DFT results

crystal & space group & functional & remark & mixing enthalpy with respect to P4/mmm K$_2$ClI and P4/mmm Cs$_2$ClI [meV/atom] \\
\hline
CsK3Cl2I2 & I4/mmm & RPBE+D3(BJ) & doubtful: it includes the strain energy of another functional's geometry & 10.80 \\